Simulation summary

Calculations on a Ga atom (bonded to 4 O; 3.84 Å from the defect) at an O vacancy holding one H (charge +1; as H on metal; the missing O was bonded to 1 Ga and 3 Zn; nearest metals Zn at 2.0 Å, Zn at 2.0 Å, Ga at 2.1 Å, Zn at 2.1 Å and Ga at 3.2 Å) in a-GaZnO (Ga:Zn = 1:1) with HSE06 on r2SCAN geometries (remark: such values missed their lab check; a learned potential made the glass) yield a ⁷¹Ga quadrupolar coupling constant C_Q of -14.3 MHz.
With HSE06 on r2SCAN geometries, we obtain for a Ga atom (bonded to 4 O; 3.76 Å from the defect) at interstitial H (charge -1; as a hydroxyl; nearest metals Ga at 2.4 Å, Ga at 2.5 Å, Ga at 2.6 Å, Ga at 3.1 Å and Ga at 3.2 Å) in amorphous Ga-Zn oxide (Ga:Zn = 5:1) (remark: such values missed their lab check; a learned potential made the glass; metals trap two of the electrons; includes a lasting rearrangement of the glass) a ⁷¹Ga quadrupolar coupling constant C_Q of -18.2 MHz.
Calculations on a Ga atom (bonded to 4 O; 3.48 Å from the defect) at interstitial H (charge -1; as H on metal; nearest metals Ga at 1.6 Å, In at 2.1 Å, Zn at 2.9 Å, Zn at 3.4 Å and Zn at 3.4 Å) in amorphous In-Ga-Zn-O (In:Ga:Zn = 1:2:1) with HSE06 on r2SCAN geometries (remark: such values missed their lab check; a learned potential made the glass; usually not the lowest form at this charge; includes a lasting rearrangement of the glass; the sign means little, as η is near 1) yield a ⁷¹Ga quadrupolar coupling constant C_Q of 18.6 MHz.
With r²SCAN, we obtain for a Ga atom (bonded to 4 O; 3.72 Å from the defect) at an O vacancy holding one H (charge -1; as H on metal; the missing O was bonded to 2 In and 2 Ga; nearest metals In at 1.8 Å, Ga at 2.0 Å, In at 2.1 Å, Ga at 2.5 Å and Ga at 3.7 Å) in a-InGaO (In:Ga = 1:2) (remark: such values missed their lab check; a learned potential made the glass; metals trap two of the electrons, and in HSE06 such forms are almost never as stable as charge +1) a ⁷¹Ga quadrupolar coupling constant C_Q of -17.1 MHz and an electric field gradient asymmetry parameter of 0.80.
With HSE06 on r2SCAN geometries, we obtain for a Ga atom (neighbours O at 1.86, 1.87, 1.90 and 1.91 Å; nearest metal Ga at 2.87 Å; 2.28 Å from the defect) at an O vacancy (charge +2; the missing O was bonded to 2 Ga and 1 Zn; nearest metals Ga at 2.0 Å, Ga at 2.3 Å, Zn at 2.5 Å, Ga at 3.1 Å and Ga at 3.4 Å) in amorphous Ga-Zn oxide (Ga:Zn = 2:1) (remark: such values missed their lab check; a learned potential made the glass; includes a lasting rearrangement of the glass) a ⁷¹Ga quadrupolar coupling constant C_Q of -19.6 MHz and an electric field gradient asymmetry parameter of 0.60.
With r²SCAN, we obtain for a Ga atom (with a share of the trapped electrons; neighbours O at 1.89, 1.98 and 2.02 Å; nearest metal Ga at 2.52 Å; 1.69 Å from the defect) at an O vacancy (charge 0; the missing O was bonded to 3 Ga; nearest metals Ga at 1.4 Å, Ga at 1.7 Å, Ga at 2.3 Å, Ga at 3.3 Å and Ga at 3.4 Å) in a-Ga<sub>2</sub>O<sub>3</sub> (remark: such values missed their lab check; a learned potential made the glass; includes a lasting rearrangement of the glass; the sign means little, as η is near 1) a ⁷¹Ga quadrupolar coupling constant C_Q of 17.6 MHz and an electric field gradient asymmetry parameter of 0.96.
With LAK on r2SCAN geometries, we obtain for a Ga atom (bonded to 5 O; 3.68 Å from the defect) at an O vacancy holding one H (charge +1; as H on metal; the missing O was bonded to 1 In, 2 Ga and 1 Zn; nearest metals Ga at 2.0 Å, Zn at 2.1 Å, In at 2.3 Å, Ga at 2.4 Å and Ga at 3.4 Å) in amorphous In-Ga-Zn oxide (In:Ga:Zn = 2:3:1) (remark: such values missed their lab check; a learned potential made the glass; includes a lasting rearrangement of the glass) a ⁷¹Ga quadrupolar coupling constant C_Q of 12.1 MHz.
Calculations on a Ga atom (bonded to 4 O; to 5 O without the defect; 3.06 Å from the defect) at an O vacancy (charge +2; the missing O was bonded to 1 In and 2 Ga; nearest metals Ga at 2.1 Å, Ga at 2.3 Å, In at 2.4 Å, Ga at 3.1 Å and Ga at 3.2 Å) in a-InGaO (In:Ga = 1:5) with r²SCAN (remark: such values missed their lab check; a learned potential made the glass; includes a lasting rearrangement of the glass) yield a ⁷¹Ga quadrupolar coupling constant C_Q of 16.1 MHz and an electric field gradient asymmetry parameter of 0.79.
With HSE06 on r2SCAN geometries, we obtain for a Ga atom (neighbours O at 1.82, 1.83 and 1.90 Å; H at 1.57 Å; nearest metal In at 3.19 Å; 1.57 Å from the defect) at an O vacancy holding one H (charge -1; as H on metal; the missing O was bonded to 1 In and 2 Ga; nearest metals Ga at 1.8 Å, In at 2.4 Å, Ga at 2.8 Å, In at 3.4 Å and Ga at 3.5 Å) in amorphous In-Ga-Zn-O (In:Ga:Zn = 3:2:1) (remark: such values missed their lab check; a learned potential made the glass; it may ionize in a larger cell; metals trap two of the electrons, and in HSE06 such forms are almost never as stable as charge +1) a ⁷¹Ga quadrupolar coupling constant C_Q of 17.5 MHz and an electric field gradient asymmetry parameter of 0.60.
With r2SCAN with semicore states, we obtain for a Ga atom (bonded to 5 O at 1.85 to 2.06 Å) in amorphous In-Ga-Zn-O (In:Ga:Zn = 1:4:1) (quenched structure 8, no defects) (remark: such values missed their lab check; a learned potential made the glass) a ⁷¹Ga quadrupolar coupling constant C_Q of -22.2 MHz.
Calculations on a Ga atom (neighbours O at 1.81, 1.87, 1.88 and 1.94 Å; nearest metal Ga at 2.89 Å; 2.6 Å from the defect) at an O vacancy (charge +2; the missing O was bonded to 2 In and 1 Ga; nearest metals Ga at 2.6 Å, In at 2.6 Å, In at 2.8 Å, In at 3.2 Å and In at 3.4 Å) in a-InGaO (In:Ga = 2:1) with r²SCAN (remark: such values missed their lab check; a learned potential made the glass; includes a lasting rearrangement of the glass) yield a ⁷¹Ga quadrupolar coupling constant C_Q of 33.2 MHz and an electric field gradient asymmetry parameter of 0.27.